Task: estimate the r²SCAN result for a neutral V_As center in BaNbAs [P4/nmm, no. 129] (cell size N_atoms = 48).
Answer: density of states within about 0.4 eV of the Fermi level 0.476 states/eV per atom

Q: What does r2SCAN+D3(BJ) give for HP2-silicon(IV) sulfide?
A: The theoretical widest gap near the Fermi level is 3.041 eV and the theoretical gap between filled and empty levels is 3.041 eV.

Q: What does GAM give for a Br_S center (site 4 of 6) in TlSbP2S6 [P21, no. 4] (substitution level 1/24) (remark: doubtful: it includes the strain energy of another functional's geometry)?
A: The substitution energy is 0.87 eV.

Task: estimate the r²SCAN result for W4PtCuAl10 [I4/mmm].
Answer: formation energy -0.17 eV per atom

Task: estimate the HSE06 result for the (10-10) surface of IrRhPd [P-3m1] (9.4 Å film).
Answer: work function 5.07 eV

Task: estimate the optB88-vdW result for Zr2V3Pt [P63/mmc, no. 194].
Answer: density of states within about 0.4 eV of the Fermi level 1.079 states/eV per atom

Task: estimate the r²SCAN result for Sr2Pt3GaSi4 [P-4m2].
Answer: lattice constant a 4.265 Å and lattice constant c 10.17 Å

Task: estimate the MACE-MPA-0 (machine-learned potential) result for the (100) surface of La2TaN3O [Immm, no. 71] (4.0 Å thin film).
Answer: surface energy 0.87 J/m²